DFT results

DFT-LDA gives MoWS₆ (C2/m, No. 12) a transverse acoustic velocity v_T in polycrystalline form of 3.055 km s⁻¹ and a Debye temperature Θ_D from the average sound velocity of 385.8 K. DFT-LDA predicts that SrMgPdGe₂ (I4̄m2, No. 119) (+3% shear strain between [100] and [001]) has a density of states within about 0.2 eV of the Fermi energy of 0.343 states/eV per atom.